Simulation summary

Compound & System & Theory & Remark & Harmonic wavenumber [cm-1] \\
\hline
Si₀.₅Ge₀.₅(100) decorated with OH on each dimer's Si atom and H on its Ge atom, zigzag along the row & band of the Hf-O stretch of O bonded to Hf and Si (mixed with the motion of the slab's own bonds; one mode per cell) at the reacting site after the step O-H* + Hf(NMe2)4 → O-Hf(NMe2)3* + HNMe2, computational cell 1.2 nm² in area & DFT (PBEsol) & one random arrangement of the alloy; the product may have lower forms & 438 \\